DFT results

Task: estimate the GGA-PBEsol result for ordered Ga0.75Al0.25P (P3m1, #156).
Answer: hole effective mass (harmonic mean over directions) 0.287 m_0

Task: estimate the mBJ result for YGe2TaO6 (Fm-3m, #225) (remark: doubtful).
Answer: hole effective mass (harmonic mean over directions) 1.855 m_0

Q: What does r²SCAN give for ZnSiN2 (R3m)?
A: The hole effective mass (harmonic mean over directions) is 0.684 m_0.

Q: What does r²SCAN give for ilmenite-type AgSbO3 (remark: doubtful)?
A: The hole effective mass (harmonic mean over directions) is 1.937 m_0.

Task: estimate the r²SCAN result for InGa4BN6 (P3m1, #156).
Answer: hole effective mass (harmonic mean over directions) 0.645 m_0

Q: What does WC give for YTaO4 (yttrium tantalum oxide) (I-4m2, #119) (on the lattice of ScTaO4)?
A: The hole effective mass (harmonic mean over directions) is 2.185 m_0.

Task: estimate the GGA-PBE result for ordered Sc0.75In0.25N (Cmmm, #65) (+1% uniaxial strain along [001]).
Answer: hole effective mass (harmonic mean over directions) 0.416 m_0, total energy per atom referenced to zero strain 1.194 meV atom⁻¹ and tension-positive uniaxial stress 3.361 GPa

Task: estimate the GGA-PBEsol result for HgZn2S2Se (P3m1, #156).
Answer: hole effective mass (harmonic mean over directions) 0.185 m_0, GH 24.42 GPa, aggregate Young's modulus Y (VRH) 65.30 GPa, elastic tensor component C11 102.1 GPa and elastic tensor component C12 47.71 GPa